{"compound": "C17H12MnNO4", "space_group": "No. 2", "method": "r2SCAN + spin-orbit coupling", "valence spin splitting [meV]": 0.00, "valence spin splitting coefficient α [eV Å]": 0.00, "conduction spin splitting [meV]": 0.00, "conduction spin splitting coefficient α [eV Å]": 0.00}
{"compound": "Mo6RuGa", "space_group": "No. 200", "method": "r²SCAN", "colour CIELAB (L*)": 86, "colour CIELAB (a*)": -2, "colour CIELAB (b*)": 2, "colour CIELAB (C*)": 3}